Q: What does r2SCAN on HSE06 geometries give for the (N_O + v_Zn) complex in wurtzite zinc monoxide (P6₃mc) (Q = +1, S = 1, ~C1)?
A: The summed spin population Σρ(N) is 0.84 electrons, the summed spin population Σρ(O) is 0.97 electrons and the summed spin population Σρ(Zn) is 0.19 electrons.